First-principles data

bare (001)-oriented monoclinic WO₃ surface, ordered monolayer of the amine C18H39N (R-NH2 → RNH2*, R = octadecyl), 3.69 molecules per nm², 2 per cell by optB88-vdW on rev-vdW-DF2 geometries (remark: this kind of calculation missed its lab check; such changes were mostly too negative) => change in work function on coating (the step in the vacuum level, with no band bending) -1.99 eV
bare Cu(111), ordered monolayer of the thiol C4H10S (R-SH → RS* + ½ H2, R = butyl), 5.21 molecules per nm², 2 per cell by r²SCAN+rVV10 on rev-vdW-DF2 geometries (remark: this kind of calculation missed its lab check; without the metal adatoms that real thiolates bind; such changes were mostly too negative) => change in work function on coating -1.50 eV
bare W(110) substrate, ordered monolayer of the phosphonic acid C10H6F17O3P (R-PO(OH)2 → RPO3H* + ½ H2, R = 1H,1H,2H,2H-perfluorodecyl), 3.54 molecules per nm², 1 per cell by optB88-vdW on rev-vdW-DF2 geometries (remark: this kind of calculation missed its lab check; such changes were mostly too negative; noisy by about 0.05 eV) => change in work function on coating -0.11 eV
clean TiO₂ anatase (101), ordered monolayer of the phosphonic acid C11H25O3P (R-PO(OH)2 → RPO3H* + H*, R = undecyl, H* on a surface anion), 2.58 molecules per nm², 1 per cell by rev-vdW-DF2 (remark: this kind of calculation missed its lab check; such changes were mostly too negative) => change in work function on coating (the step in the vacuum level, with no band bending) -1.30 eV